Calculations on CH3OH adsorbed on Mo(110) precovered with 1.1 PhMe per nm² (1.75 nm² surface supercell) with rev-vdW-DF2 yield a minimum bond length from adsorbed-species oxygen to surface molybdenum of 2.30 angstrom, a C-H bond length of the adsorbed species of 1.10 angstrom, a C-O bond length of the adsorbed species of 1.45 angstrom and an O-H bond length of the adsorbed species of 0.99 angstrom.